Computed values

Crystal, Symmetry, System, Functional, Strain normal to the (10-10) plane [%]
La2Au4GaSb, R-3m, -2.4% biaxial strain in the (10-10) plane, DFT-PBEsol, 4.920
TaWC2, R-3m, -3% biaxial strain in the (10-10) plane, DFT-PBE, 2.558
rhombohedral PbSnSe2, R-3m, -2.4% biaxial strain in the (10-10) plane, DFT-PBEsol, 2.289
ScAlN2, R-3m, +3.6% biaxial strain in the (10-10) plane, DFT-PBE, -1.682